First-principles data

| Compound | Space group | System | Method | Remark | Substitution energy [eV] |
|---|---|---|---|---|---|
| CaHfN2 | R-3m | Mg substituting for Ca, 1 in 16 | HSE06 | - | 0.90 |
| cubic La6Sn2NO | Fm-3m, cubic | phosphorus replacing nitrogen, on 1 of 4 sublattice sites | mBEEF | doubtful: it includes the strain energy of another functional's geometry | 1.55 |
| cubic Li-Ni-In compound Li2NiIn | F-43m, cubic | silver replacing lithium (next to 4 Li and 4 Ni), on 1 of 16 sublattice sites | SevenNet-l3i5 (machine-learned potential) | - | 0.09 |
| cubic Ti-W-Mn compound TiWMn4 | F-43m, cubic | zirconium replacing titanium, on 1 of 4 sublattice sites | PBEsol | - | 0.54 |